We ran GW (G0W0 from PBE) on ordered Mg0.5Cd0.25Zn0.25O (Pm) and found that its theoretical band gap is 2.4 eV.
We ran r2SCAN meta-GGA on MoTiLi2O6 (P4/mmm) (P = 10 GPa) and found that its theoretical band gap is 0.0 eV.